| Compound | Symmetry | Method | Remark | Density ρ [g cm⁻³] | avg. NN distance r$_{NN}$ [Å] | a-axis length [Å] | Unit-cell parameter b [Å] | Unit cell dimension c [Å] | Conventional-cell β [degrees] |
|---|---|---|---|---|---|---|---|---|---|
| O4 Ta1 V1 | P2/m | DFT (PBE) | not the ground state | 7.266 | 1.999 | 4.721 | 3.030 | 4.729 | 91.14 |